Calculated properties

r²SCAN run on IrCo7 in R-3m, (11-20) surface, 3.8 Å film (remark: doubtful: the cell isn't fully relaxed) finished: work function = 4.43 eV
GGA-PBEsol run on tetragonal CuPd₂Ta in #139, (100) face, thickness t = 7.7 Å finished: density of states within about 0.2 eV of the Fermi level = 0.758 states/eV per atom
GGA-PBEsol run on hexagonal scandium monosulphide (ScS) in #194, (10-10) face, thickness t = 6.1 Å finished: work function = 3.72 eV
GGA-PBEsol run on tetragonal AlAu₂ in #141, (001) face, thickness t = 11.4 Å finished: density of states within about 0.2 eV of the Fermi level = 0.292 states/eV per atom